Q: What does HSE06 give for Ag4LaY in F-43m?
A: The lowest optical-branch frequency at the BZ center (negative for an imaginary mode) is 61.58 cm-1.